the MoBr<sub>3</sub>⁺ + O + 2e⁻ channel in electron ionization of gaseous MoOBr<sub>3</sub> was studied in CCSD(T)//ωB97X-D3(BJ) (remark: not checked against measurements; some of this molecule's thresholds have a large triples correction), where its thermochemical onset at 0 K equals 14.85 eV.

The etch step (*Si)SiCl3 + *Ge-Cl → *Si-*Ge + SiCl4(g), where the two that stay were already bonded before the step (SiCl4 leaving, with a neighbour's Cl; once the site has reacted with 2 HCl) on Si<sub>0.5</sub>Ge<sub>0.5</sub>(100) (2×1) reconstruction with one Cl on each atom of the dimers (surface area of 1.22 nm² per cell) was studied in rev-vdW-DF2//r2SCAN+rVV10 (remark: r2SCAN+rVV10 missed its lab check on desorption; includes the strain of a crowded layer; one random arrangement of the alloy), where its ΔE to the separated products equals 0.29 eV and its product desorption energy equals 0.14 eV.

Within r²SCAN, Heusler LiIrGa<sub>2</sub> (remark: not checked against measurements) is found to have a squared intraband plasma frequency in energy units, ħ²ω_p² of 56.8 eV².

Within rev-vdW-DF2, CH<sub>3</sub>CCH* on Co/Si-terminated CoSi<sub>2</sub>(110) is found to have a ΔZPE of adsorption of 0.09 eV, a total net Bader charge summed over the adsorbate atoms of -1.44 e, an adsorbate-induced work function change, one adsorbate per 1.21 nm² of -0.34 eV and an ω<sub>max</sub> of the adsorbate (harmonic) of 2995 cm-1.

Within r2SCAN with HSE06 band edges, P substituting for O (P<sub>O</sub>) in bixbyite Y<sub>2</sub>O<sub>3</sub> (optimal growth conditions for doping, P at -0.07 eV and O at -4.01 eV on a chemical-potential scale where the pure elements are 0) (remark: an unsure finite-size correction; not checked against measurements) is found to have a formation energy E<sub>f</sub> of the defect with charge +5 for a Fermi level at the top of the valence band of -9.51 eV, a formation energy E<sub>f</sub> of the defect with charge +4 for a Fermi level at the top of the valence band of -6.76 eV and a formation energy E<sub>f</sub> of the defect with charge +3 for a Fermi level at the top of the valence band of -4.67 eV.

Within HSE, a Si vacancy near the interface of SiO2 on 4H-SiC(11-20) (5.3 Å into the 4H-SiC from interface 2, at a site bonded to 4 C) (remark: one site in one model) is found to have a total spin magnetization in charge state -1 of 3 μB, a shortest C···C separation across the vacancy, charge state -1 of 3.31 Å and a largest atomic Hirshfeld spin population, on C, charge state -1 of 0.50 μB.

Within rev-vdW-DF2, the dissociation of adsorbed NH<sub>3</sub> into adsorbed NH<sub>2</sub> and H on Cl-precovered Mo(110) (5.3 Cl atoms per nm²) (in-plane cell area 1.12 nm²) (remark: this method missed its lab check on clean surfaces' barriers; the layer rearranges into a higher form than its reference, and a lower one may exist; any barrier to entering the layer is left out) is found to have an E<sub>TS</sub> relative to the gas-phase reactant of 0.04 eV.

the gas-phase dissociative electron attachment e⁻ + n-C5H12 → nPr⁻ + C2H5 (parent molecule: pentane) was studied in B2GP-PLYP-D3(BJ)//ωB97X-D3(BJ) (remark: not checked against measurements), where its thermochemical onset at 0 K equals 3.74 eV.